First-principles data

## a free-standing (111) film of 6 cation layers cut from monoclinic (P21/c) Hf0.5Zr0.5O2, Hf and Zr in alternate planes, bare, doped with 2 La for Hf and 1 O vacancy per 49 Å² cell, dopants in the outermost cation layer
PBEsol on r2SCAN+rVV10 geometries results
remark: the same calculation in r2SCAN+rVV10 missed its lab check
La segregation energy with respect to the middle of the slab (negative values favour segregation): -1.531 eV per La